{"formula": "amorphous In-Ga-Zn oxide (In:Ga:Zn = 2:1:3)", "case": "Zn atom (bonded to 6 O; 2.87 Å from the defect) at interstitial H (charge +1; as a hydroxyl; nearest metals Ga at 2.5 Å, In at 2.5 Å, Ga at 2.8 Å, Zn at 2.9 Å and In at 2.9 Å)", "xc": "r²SCAN", "remark": "not checked against measurements; a learned potential made the glass; without the cell's charged background, about 0.2 eV higher per unit of positive charge; with the core hole its sign may differ", "Zn 1s binding energy shift in the initial-state approximation, relative to the Zn mean in the pristine film [eV]": -0.67, "initial-state Zn 1s core-level binding energy shift relative to the same atom in the defect-free structure [eV]": 0.22}
{"formula": "InGaZnO₄ (amorphous, low density, 4.75 g/cm³)", "case": "Zn atom (bonded to 4 O; 3.44 Å from the defect) at an O vacancy with one H 4.3 Å away (charge +1; as H on metal; the missing O was bonded to 2 In and 1 Ga; the metals nearest to the vacant site are Ga at 1.9 Å, In at 2.4 Å, In at 2.9 Å, Zn at 3.3 Å and Zn at 4.0 Å)", "xc": "r²SCAN", "remark": "not checked against measurements; a learned potential made the glass; without the cell's charged background, about 0.2 eV higher per unit of positive charge; with the core hole its sign may differ", "Zn 1s binding energy shift in the initial-state approximation, relative to the Zn mean in the pristine film [eV]": -0.15, "initial-state Zn 1s core-level binding energy shift relative to the same atom in the defect-free structure [eV]": 0.58}
{"formula": "amorphous In-Ga-Zn oxide (In:Ga:Zn = 1:3:6)", "case": "Zn atom (bonded to 4 O; 2.37 Å from the defect) at an O vacancy (charge 0; the missing O was bonded to 1 Ga and 3 Zn; nearest metals Zn at 1.4 Å, Ga at 1.6 Å, Zn at 2.4 Å, Zn at 2.6 Å and Zn at 3.3 Å)", "xc": "r²SCAN", "remark": "not checked against measurements; a learned potential made the glass; includes a lasting rearrangement of the glass; with the core hole its sign may differ", "Zn 1s binding energy shift in the initial-state approximation, relative to the Zn mean in the pristine film [eV]": -0.55, "initial-state Zn 1s core-level binding energy shift relative to the same atom in the defect-free structure [eV]": -0.09}
{"formula": "amorphous In-Zn oxide (In:Zn = 1:2)", "case": "Zn atom (bonded to 5 O; 2.45 Å from the defect) at interstitial H (charge +1; as a hydroxyl; nearest metals Zn at 2.5 Å, Zn at 2.6 Å, Zn at 2.6 Å, Zn at 2.7 Å and Zn at 2.9 Å)", "xc": "r²SCAN", "remark": "not checked against measurements; a learned potential made the glass; without the cell's charged background, about 0.2 eV higher per unit of positive charge; with the core hole its sign may differ", "Zn 1s binding energy shift in the initial-state approximation, relative to the Zn mean in the pristine film [eV]": 0.03, "initial-state Zn 1s core-level binding energy shift relative to the same atom in the defect-free structure [eV]": 0.10}
{"formula": "amorphous indium zinc oxide with an atomic In:Zn ratio of 2:1", "case": "Zn atom (bonded to 4 O; 3.74 Å from the defect) at interstitial H (charge -1; as a hydroxyl; nearest metals Zn at 2.5 Å, In at 2.5 Å, Zn at 2.5 Å, In at 2.9 Å and Zn at 3.1 Å)", "xc": "r²SCAN", "remark": "not checked against measurements; a learned potential made the glass; it may ionize in a larger cell; metals trap two of the electrons, and in HSE06 such forms are almost never as stable as charge +1; without the cell's charged background, about 0.2 eV higher per unit of positive charge; with the core hole its sign may differ", "Zn 1s binding energy shift in the initial-state approximation, relative to the Zn mean in the pristine film [eV]": 0.06, "initial-state Zn 1s core-level binding energy shift relative to the same atom in the defect-free structure [eV]": 0.10}
{"formula": "amorphous Ga-Zn oxide (Ga:Zn = 2:1)", "case": "Zn atom (bonded to 4 O; 3.81 Å from the defect) (the higher in shift of 2 such) at an O vacancy (charge 0; the missing O was bonded to 2 Ga and 1 Zn; nearest metals Ga at 1.4 Å, Ga at 1.7 Å, Zn at 2.1 Å, Ga at 3.5 Å and Ga at 3.8 Å)", "xc": "r²SCAN", "remark": "not checked against measurements; a learned potential made the glass; with the core hole its sign may differ", "Zn 1s binding energy shift in the initial-state approximation, relative to the Zn mean in the pristine film [eV]": 0.22, "initial-state Zn 1s core-level binding energy shift relative to the same atom in the defect-free structure [eV]": -0.03}
{"formula": "amorphous oxide with a metal composition of In:Ga:Zn = 4:2:3", "case": "Zn atom (bonded to 5 O; 3.94 Å from the defect) at an O vacancy with one H 3.7 Å away (charge -1; as H on metal; the missing O was bonded to 1 In, 1 Ga and 2 Zn; the metals nearest to the vacant site are Zn at 1.6 Å, In at 2.0 Å, In at 2.2 Å, Zn at 2.3 Å and Ga at 3.0 Å)", "xc": "r²SCAN", "remark": "not checked against measurements; a learned potential made the glass; it may ionize in a larger cell; metals trap two of the electrons, and in HSE06 such forms are almost never as stable as charge +1; without the cell's charged background, about 0.2 eV higher per unit of positive charge; with the core hole its sign may differ", "Zn 1s binding energy shift in the initial-state approximation, relative to the Zn mean in the pristine film [eV]": 0.02, "initial-state Zn 1s core-level binding energy shift relative to the same atom in the defect-free structure [eV]": 0.00}
{"formula": "amorphous oxide with a metal composition of In:Ga:Zn = 2:3:1", "case": "Zn atom (bonded to 5 O; 3.20 Å from the defect) at interstitial H (charge -1; as a hydroxyl; nearest metals Zn at 2.3 Å, Ga at 2.5 Å, In at 2.7 Å, In at 3.0 Å and Ga at 3.1 Å)", "xc": "r²SCAN", "remark": "not checked against measurements; a learned potential made the glass; it may ionize in a larger cell; metals trap two of the electrons, and in HSE06 such forms are almost never as stable as charge +1; includes a lasting rearrangement of the glass; without the cell's charged background, about 0.2 eV higher per unit of positive charge; with the core hole its sign may differ", "Zn 1s binding energy shift in the initial-state approximation, relative to the Zn mean in the pristine film [eV]": -0.04, "initial-state Zn 1s core-level binding energy shift relative to the same atom in the defect-free structure [eV]": -0.09}
{"formula": "amorphous Ga-Zn oxide (Ga:Zn = 1:1)", "case": "Zn atom (neighbours O at 1.87, 1.94 and 1.96 Å; nearest metal Zn at 2.85 Å; 2.32 Å from the defect) at interstitial H (charge +1; as a hydroxyl; nearest metals Zn at 2.3 Å, Zn at 2.3 Å, Ga at 2.4 Å, Zn at 2.5 Å and Ga at 3.0 Å)", "xc": "r²SCAN", "remark": "not checked against measurements; a learned potential made the glass; without the cell's charged background, about 0.2 eV higher per unit of positive charge; with the core hole its sign may differ", "Zn 1s binding energy shift in the initial-state approximation, relative to the Zn mean in the pristine film [eV]": 1.09, "initial-state Zn 1s core-level binding energy shift relative to the same atom in the defect-free structure [eV]": 0.71}
{"formula": "amorphous gallium zinc oxide with an atomic Ga:Zn ratio of 1:5", "case": "Zn atom (neighbours O at 1.96, 1.96, 2.00 and 2.17 Å; nearest metal Zn at 2.77 Å), quenched sample no. 7, free of defects", "xc": "r²SCAN", "remark": "not checked against measurements; a learned potential made the glass", "Zn 1s binding energy shift in the initial-state approximation, relative to the Zn mean in the pristine film [eV]": 0.08}
{"formula": "amorphous oxide with a metal composition of In:Ga:Zn = 1:2:1", "case": "Zn atom (neighbours O at 1.94, 1.95, 1.96 and 2.06 Å; nearest metal Ga at 2.98 Å), quenched sample no. 7, free of defects", "xc": "r²SCAN", "remark": "not checked against measurements; a learned potential made the glass", "Zn 1s binding energy shift in the initial-state approximation, relative to the Zn mean in the pristine film [eV]": -0.17}
{"formula": "amorphous In-Ga-Zn oxide (In:Ga:Zn = 4:1:1)", "case": "Zn atom (bonded to 5 O; to 4 O without the defect; 3.07 Å from the defect) at an O vacancy with one H 4.1 Å away (charge -1; as H on metal; the missing O was bonded to 3 In and 1 Ga; the metals nearest to the vacant site are In at 1.6 Å, In at 1.7 Å, In at 2.5 Å, In at 3.3 Å and In at 3.4 Å)", "xc": "r²SCAN", "remark": "not checked against measurements; a learned potential made the glass; it may ionize in a larger cell; metals trap two of the electrons, and in HSE06 such forms are almost never as stable as charge +1; without the cell's charged background, about 0.2 eV higher per unit of positive charge; with the core hole its sign may differ", "Zn 1s binding energy shift in the initial-state approximation, relative to the Zn mean in the pristine film [eV]": -0.47, "initial-state Zn 1s core-level binding energy shift relative to the same atom in the defect-free structure [eV]": -0.37}
{"formula": "amorphous gallium zinc oxide with an atomic Ga:Zn ratio of 1:2", "case": "Zn atom (bonded to 4 O; 3.89 Å from the defect) at an O vacancy (charge +2; the missing O was bonded to 1 Ga and 2 Zn; nearest metals Zn at 2.3 Å, Zn at 2.6 Å, Ga at 2.9 Å, Zn at 3.1 Å and Zn at 3.1 Å)", "xc": "r²SCAN", "remark": "not checked against measurements; a learned potential made the glass; without the cell's charged background, about 0.2 eV higher per unit of positive charge; with the core hole its sign may differ", "Zn 1s binding energy shift in the initial-state approximation, relative to the Zn mean in the pristine film [eV]": -0.32, "initial-state Zn 1s core-level binding energy shift relative to the same atom in the defect-free structure [eV]": 0.01}
{"formula": "amorphous indium zinc oxide with an atomic In:Zn ratio of 1:1", "case": "Zn atom (neighbours O at 1.93, 1.97 and 2.20 Å; H at 1.59 Å; nearest metal Zn at 2.78 Å; 1.59 Å from the defect) at an O vacancy with one H 2.2 Å away (charge -1; as H on metal; the missing O was bonded to 2 In and 1 Zn; the metals nearest to the vacant site are In at 1.6 Å, In at 1.8 Å, Zn at 2.3 Å, In at 3.2 Å and In at 3.3 Å)", "xc": "r²SCAN", "remark": "not checked against measurements; a learned potential made the glass; the structure isn't a minimum in HSE06; it may ionize in a larger cell; metals trap two of the electrons, and in HSE06 such forms are almost never as stable as charge +1; without the cell's charged background, about 0.2 eV higher per unit of positive charge; with the core hole its sign may differ", "Zn 1s binding energy shift in the initial-state approximation, relative to the Zn mean in the pristine film [eV]": 0.86, "initial-state Zn 1s core-level binding energy shift relative to the same atom in the defect-free structure [eV]": 0.76}
{"formula": "amorphous In-Ga-Zn oxide (In:Ga:Zn = 1:3:2)", "case": "Zn atom (bonded to 4 O; 2.82 Å from the defect) at interstitial H (charge -1; as a hydroxyl; nearest metals Ga at 2.4 Å, Zn at 2.5 Å, In at 2.6 Å, Zn at 2.8 Å and Zn at 2.8 Å)", "xc": "r²SCAN", "remark": "not checked against measurements; a learned potential made the glass; metals trap two of the electrons, and in HSE06 such forms are almost never as stable as charge +1; without the cell's charged background, about 0.2 eV higher per unit of positive charge; with the core hole its sign may differ", "Zn 1s binding energy shift in the initial-state approximation, relative to the Zn mean in the pristine film [eV]": 0.06, "initial-state Zn 1s core-level binding energy shift relative to the same atom in the defect-free structure [eV]": -0.12}
{"formula": "amorphous oxide with a metal composition of In:Ga:Zn = 1:1:4", "case": "Zn atom (bonded to 4 O; to 5 O without the defect; 2.59 Å from the defect) at an O vacancy holding one H (charge -1; as H on metal; the missing O was bonded to 1 In, 1 Ga and 2 Zn; nearest metals Ga at 1.9 Å, Zn at 2.1 Å, In at 2.4 Å, Zn at 2.6 Å and In at 3.3 Å)", "xc": "r²SCAN", "remark": "not checked against measurements; a learned potential made the glass; it may ionize in a larger cell; metals trap two of the electrons, and in HSE06 such forms are almost never as stable as charge +1; without the cell's charged background, about 0.2 eV higher per unit of positive charge; with the core hole its sign may differ", "Zn 1s binding energy shift in the initial-state approximation, relative to the Zn mean in the pristine film [eV]": 0.04, "initial-state Zn 1s core-level binding energy shift relative to the same atom in the defect-free structure [eV]": -0.12}